Calculated properties

DFT-PBE predicts that ZrRuPtSi₂ (I4̄m2) has a formation energy per atom of -0.86 eV atom⁻¹.
DFT-PBEsol predicts that nickeline (nickel arsenide) (-1% biaxial strain in the (0001) plane) (remark: without LO-TO splitting) has a highest Γ-point phonon frequency of 284 cm^-1.